Computed values

We ran PBEsol on titanium disulfide [#122] and found that its electron effective mass m* is 1.28 m0. Experiment gives TiS2 (C6 (CdI2 type), P-3m1) an electron mass of 1.5 m_e (9e+20 carriers per cm³, 298 K, n-type, slightly Ti-rich).
When LiNaTaNbSe6 [#8] (1 + 1 superlattice) is calculated with AM05, the electron effective mass m* is 0.76 m0.
We ran AM05 on LiHg2InSe2S2 [#5] (1 + 1 superlattice) and found that its electron effective mass m* is 0.12 m0.
We ran HISS on manganese tungstate [#13] (remark: not the ground state) and found that its electron effective mass m* is 2.10 m0.
We ran r2SCAN+D3(BJ) on ordered Hf0.5Ti0.5S2 [#164] (2 + 2 superlattice) and found that its electron effective mass m* is 0.95 m0.
When Ti2Ru3Sb2 [#160] is calculated with MVS, the electron effective mass m* is 0.66 m0.
When CuC2N3 [Cmcm] is calculated with r2SCAN+D3(BJ), the electron effective mass m* is 0.37 m0.
We ran TASK on chalcopyrite CuGaSe2 [I-42d] and found that its electron effective mass m* is 0.12 m0.
When La2AgAuO4 [#3] (2 + 2 superlattice) is calculated with PBEsol+D3(BJ), the electron effective mass m* is 0.76 m0.
We ran PBEsol on Ga2AlInPAs3 [#6] (1 + 1 superlattice) and found that its electron effective mass m* is 0.05 m0.
We ran vdW-DF-C09 on MgCdZnHgSe4 [Pm] (2 + 2 superlattice) and found that its electron effective mass m* is 0.08 m0.
We ran r2SCAN on KAu2P [#122] (remark: doubtful) and found that its electron effective mass m* is 0.18 m0.
We ran AM05 on AlGaS2Te [#44] (1 + 1 superlattice) and found that its electron effective mass m* is 0.36 m0.
When ordered Hf0.5Zr0.5O2 [#4] (4 + 4 superlattice) is calculated with HSE06, the electron effective mass m* is 1.21 m0.
When LaCN2Cl [#11] is calculated with r2SCAN (remark: doubtful), the electron effective mass m* is 2.21 m0.
When SnSeS [#24] (1 + 1 superlattice) is calculated with mBJ, the electron effective mass m* is 0.52 m0.